First-principles data

Crystal; Space group; Functional; Remark; Result
hexagonal tantalum diboride; -; r²SCAN+rVV10//rev-vdW-DF2; not checked against measurements; ΔHf(298 K), harmonic approximation -0.705 eV per atom
Magnéli phase Ti6O11; P-1; r²SCAN+rVV10//rev-vdW-DF2; "not checked against measurements; has imaginary modes; its phonons are doubtful; open d shells are described poorly without a U; a lower electronic state may exist"; ΔHf(298 K) from Ti(s) and O2(g, 1 bar), harmonic approximation -3.343 eV per atom
β-silicon nitride; -; RPBE//rev-vdW-DF2; "not checked against measurements; has imaginary modes"; ΔHf(298 K) from Si(s) and N2(g, 1 bar), harmonic approximation -0.854 eV per atom